wurtzite zinc monoxide in No. 186, N–Ag complex (N_O–Ag_Zn), charge +2, spin 1, about Cs symmetry, nucleus: Zn with 4 O at 1.92 to 2.11 Å, 2.89 Å from the atom with the most spin, mean of 2 alike / DFT-HSE06 / C_Q(⁶⁷Zn) 40.7 MHz / asymmetry of the EFG tensor 0.15 / N↑ − N↓ in the atom's Voronoi cell 0.013 electrons / N_s↑ − N_s↓ in the atom's PAW sphere 0.002 electrons / spin-up minus spin-down p occupation in the atom's PAW sphere 0.006 electrons / integrated d spin density inside the atomic PAW sphere 0.006 electrons